{"compound": "C on O's site with added H near the interface of amorphous HfO2 on amorphous In3GaZn2O8", "system": "0.5 Å into the amorphous In3GaZn2O8 from interface 1", "method": "TASK", "remark": "one site in one model; shallow levels aren't counted; the passivant doesn't stay bonded at the defect; the defect moves or rebonds away from this site", "q(EF = E_VBM), a-In₃GaZn₂O₈ [e]": 7, "stable charge state at the CBM of amorphous In₃GaZn₂O₈ [e]": -1}